Computed values

Calculations on InP [P42/mnm, #136] with PBEsol yield an energy relative to the zinc blende structure of 69.03 meV/atom.
With LDA, we obtain for Na2TlPS4 [I-42m, #121] a computed smallest direct gap of 2.652 eV.
Calculations on W8Pd [I4/mmm, #139] with PET-MAD-S 1.6 (machine-learned potential) yield a shear modulus (Hill average) of 110.2 GPa, a Young's modulus (Hill average) of 288.2 GPa, an elastic constant C11 of 368.0 GPa, an elastic constant C12 of 203.5 GPa, an elastic constant C13 of 170.5 GPa and an elastic constant C33 of 429.8 GPa.
With SevenNet-0 (machine-learned potential), we obtain for Tl2ZnSiTe4 [I-42m, #121] a volume of 32 Å³/atom.
Calculations on PdSn4 [Ccce, #68] with r2SCAN yield a lowest optical phonon at the zone centre (negative if imaginary) of 41.50 cm⁻¹.
Calculations on Hf3VC4 [Pm-3m] with HSE06 yield a transverse speed of sound in a polycrystal of 4.198 km/s and an elastic Debye temperature of 608.8 K.
Calculations on SrPbCd2O2S2 [P3m1, #156] with mBEEF yield a computed smallest direct gap of 2.561 eV.
Calculations on eta-Ti3N2 [R-3m, #166] with PBEsol yield an elastic constant C33 of 423.3 GPa, an elastic constant C44 of 63.08 GPa, a Poisson's ratio (Hill average) of 0.300, a longitudinal speed of sound in a polycrystal of 8.154 km/s, a transverse speed of sound in a polycrystal of 4.355 km/s and an elastic Debye temperature of 652.5 K.
Calculations on MgZr3N [Pm-3m] with WC yield a volume of 18 Å³/atom.
Calculations on MgTi2Au3 [P4/mmm] with r2SCAN (remark: without LO-TO splitting) yield a highest zone-center phonon frequency of 244 cm-1.
With HSE06+D3(BJ), we obtain for AsS5F [P1, #1] a mean electron effective mass of 0.67 m_e.
With r2SCAN+rVV10, we obtain for FeOsC8O8 [C2/m] a volume of 14 Å³/atom.